First-principles data

Compound  Symmetry  System  Functional  (0/2+) charge transition level above the VBM [eV]  (0/2+) charge transition level below the CBM [eV]  (-/0) charge transition level above the VBM [eV]  (-/0) charge transition level below the CBM [eV]  (2-/-) charge transition level above the VBM [eV]  (2-/-) charge transition level below the CBM [eV]
Y3TaO7  #20  vacant O site (Va_{O}), Wyckoff position 8c at (0.18, 0.37, 0.54)  DFT-HSE06  3.97  1.18  3.99  1.16  4.52  0.62